Heusler LuNi2Sn, r2SCAN structure
functional: LAK + Boltzmann transport with a constant mean free path
remark: the same calculation in r2SCAN missed its lab check
weak-field ordinary Hall coefficient at 295 K: 2.78 ×10⁻¹⁰ m³/C

clean Cu(111) vs. amorphous SiO2 with 4.1 OH/nm², initial uptake of HfCl4 after the inhibitor methanesulfonic acid (100 Pa; a full layer wherever it stays), precursor at 10 Pa
functional: transition-state theory on rev-vdW-DF2//r2SCAN+rVV10 (no better than guessing on published processes)
remark: this method missed its lab check on sticking probabilities; first steps on ideal surfaces, not a film's selectivity; one patch of a glass that a learned potential made; the limits are for a further step that takes 1 s or no time; the slab has a lower form; this approach missed its lab check on selectivity; uptake on Cu(111) is rough; uptake on SiO2 may be too low
lower limit of log10 of the uptake-rate ratio Cu(111)/SiO2 at 150 °C: 9.9
upper limit of log10 of the uptake rate on Cu(111) over that on SiO2 at 150 °C: 12.9

La-substituted Al0.67Sc0.33N in the layered hexagonal phase, kept flat, with La at 4.17% cation-site occupancy, stress-free, one quasi-random Al30Sc16La2N48 cell
functional: r2SCAN+rVV10
cell volume per cation: 22.75 Å3
c/a ratio: 1.263

COH adsorbed on Ru(10-11)
functional: rev-vdW-DF2
d_min(C–Ru), adsorbate C to surface Ru: 2.13 angstrom
C–O bond distance in the adsorbate: 1.37 angstrom
O–H bond distance in the adsorbate: 0.98 angstrom